| Crystal | Space group | System | Theory | Remark | Result |
|---|---|---|---|---|---|
| Pt3S2Se2Te2 | #156 | neutral vacancy on the Se sublattice (site 2 of 2), 36-atom supercell, referenced to the pure elements | r2SCAN+rVV10 | - | formation energy 2.07 eV |
| Ti4SiC2S | #187 | neutral vacancy on the S sublattice, cell size N_atoms = 32 | r2SCAN | - | mean radial displacement of the defect's first coordination shell (positive outward) 0.009 angstrom; maximum displacement of a host atom from its unrelaxed position 0.076 angstrom |
| MgYPd5P2 | #123 | - | HSE06 | - | DOS near EF (about ±0.4 eV) 0.182 states/eV per atom |
| MgZrRh | #62 | - | PET-MAD-S 1.6 (machine-learned potential) | - | formation energy from the elements -0.60 eV per atom |
| SrAuIn | #62 | (100)-oriented surface, 11.5 Å thin film | HSE06 | doubtful: it includes the strain energy of another functional's geometry | specific surface energy 0.82 J m-2 |
| CsK3Sc2In2O8 | C2/m | - | PBEsol | - | formation energy from the elements -2.18 eV per atom |
| BaSbO2Cl | #63 | - | HSE06 | - | formation energy from the elements -2.17 eV per atom |
| BiAsTe3 | #11 | - | HSE06 | - | electron effective mass m* 0.18 mₑ |
| Sc3Pd2Ge4 | C2/m | neutral H interstitial, 27-atom cell, from the pure elements | r2SCAN+D3(BJ)-ATM | - | formation energy 0.33 eV |
| BaBi3 | Pm-3m | - | rev-vdW-DF2 | doubtful: it includes the strain energy of another functional's geometry | formation energy from the elements -0.53 eV per atom |
| Sc5Co2As | #69 | Pb substituting for As, substituted fraction x = 1/4 | PBEsol | - | substitution energy 1.81 eV |
| HfSeTe | F-43m | (110) surface, 11.0 Å film | HISS | - | VBM depth below vacuum 5.79 eV |
| WSSe | #62 | neutral vacancy on the W sublattice, 24-atom supercell, referenced to the pure elements | r2SCAN+D3(BJ) | - | formation energy 5.36 eV |
| Ru3PtNi2 | Pmma | (100) surface, 3.7 Å film | HSE06 | doubtful | DOS near EF (about ±0.2 eV) 0.778 states/eV per atom |
| famatinite (Cu3SbS4) | - | Sn substituting for Cu (site 2 of 2), substituted fraction x = 1/12 | SOGGA | - | DOS near EF (about ±0.4 eV) 0.397 states/eV per atom |
| Mg3YSc3 | P63/m | (0001) surface, 7.8 Å film | PBEsol | - | calculated E_gap 0.00 eV |
| Fe2Co5Ge | #55 | (100)-oriented surface, 7.3 Å thin film | HSE06 | doubtful: it includes the strain energy of another functional's geometry | specific surface energy 1.84 J m-2 |
| La2Y3GaSe4 | Cm | - | PBEsol | - | DOS near EF (about ±0.4 eV) 0.412 states/eV per atom; ΔH_mix relative to La5GaSe4 (I4/m) and Y5GaSe4 (I4/m) 20.51 meV/atom |
| KAl2NbO6 | #15 | neutral vacancy on the Nb sublattice, 40-atom supercell, referenced to the pure elements | SevenNet-l3i5 (machine-learned potential) | - | formation energy 14.47 eV |
| In3Ga3Al2As8 | #160 | neutral Al-on-In antisite defect (site 1 of 3), 64-atom supercell, referenced to the pure elements | r2SCAN | - | formation energy -0.61 eV |
| Sc4RhZnGa2 | R-3m | neutral Ga-on-Zn antisite, 32-atom cell | r2SCAN | - | DOS near EF (about ±0.4 eV) 0.487 states/eV per atom |
| BaO | - | (10-10) film, about 8 Å thick | SCAN+rVV10 | - | VBM depth below vacuum 2.93 eV |
| pyrite-type RuO2 | - | Si substituting for O, x_Si = 12.5% | MS0 | - | DOS near EF (about ±0.4 eV) 0.657 states/eV per atom |
| HfTiSi | #129 | - | AM05 | - | DOS near EF (about ±0.2 eV) 0.808 states/eV per atom |
| VPt9Pd2 | #123 | Au substituting for Pt (site 4 of 4), substituted fraction x = 1/36 | r2SCAN | - | a 3.912 angstrom; lattice parameter c 11.80 angstrom; mean dopant-site bond length (CN = 12) 2.790 angstrom; per-atom volume change ΔV/V0 0.579 % |
| Pt3Zn2 | #123 | (110)-oriented surface, 4.0 Å thin film | r2SCAN | - | DOS near EF (about ±0.2 eV) 0.534 states/eV per atom |
| TiIr2Al8 | #71 | - | rVV10 | doubtful: it includes the strain energy of another functional's geometry | formation energy from the elements -0.58 eV per atom |
| Co4Ni3Pt2Cu | #8 | - | r2SCAN | - | formation energy from the elements -0.02 eV per atom |
| InSiTe3 | P-31m | sheet, 2 layers | r2SCAN+D4 | - | direction-averaged hole mass mh (harmonic mean) 0.323 mₑ |
| SiSn | #164 | - | HSE06 | - | calculated maximum bandgap in the neighbourhood of the Fermi energy 0.896 eV; calculated highest occupied to lowest unoccupied eigenvalue gap 0.896 eV |
| ZrNbNO3 | #4 | neutral vacancy on the O sublattice (next to 1 Nb and 2 Zr), cell size N_atoms = 24 | HSE06 | - | calculated maximum bandgap in the neighbourhood of the Fermi energy 2.406 eV; calculated highest occupied to lowest unoccupied eigenvalue gap 1.000 eV |
| Au8Ag3 | - | (100) film, about 13 Å thick ({510} on the underlying cubic axes), with Hg for the outermost Au | HISS | - | DOS near EF (about ±0.2 eV) 0.201 states/eV per atom |